Simulation summary

Formula, Space group, Theory, Remark, Result
NaCN2H, "Pbcm, orthorhombic", DFT-r2SCAN, -, F_vib including zero-point energy at 50 K 137 meV per atom; F_vib including zero-point energy at 100 K 135 meV per atom; F_vib including zero-point energy at 200 K 125 meV per atom; F_vib including zero-point energy at 298 K 109 meV per atom; F_vib including zero-point energy at 600 K 30 meV per atom; F_vib including zero-point energy at 1000 K -122 meV per atom
Sb2Te2S, R-3m, r2SCAN+rVV10, "may be too low, without LO-TO splitting", frequency of the highest phonon mode 235 cm-1
Ba2NF, R-3m, DFT-r2SCAN, -, u_rms of Ba along c at 298 K 0.105 Å; root-mean-square displacement of barium perpendicular to the c axis at 298 K 0.111 Å; u_rms of N along c at 298 K 0.148 Å; root-mean-square displacement of nitrogen perpendicular to the c axis at 298 K 0.131 Å; u_rms of F along c at 298 K 0.144 Å; root-mean-square displacement of fluorine perpendicular to the c axis at 298 K 0.166 Å
Ba2Ag2F7, "C2/m, monoclinic", DFT-r2SCAN, has imaginary modes, phonon ω_min (imaginary modes negative) -39 cm-1; frequency of the highest phonon mode 405 cm-1; highest LO phonon frequency at Γ 405 cm-1